Simulation summary

| formula | space group | method | cell volume per atom [Å3/atom] |
|---|---|---|---|
| LuFe4Hf3O12 | P1, triclinic | r2SCAN+U | 11 |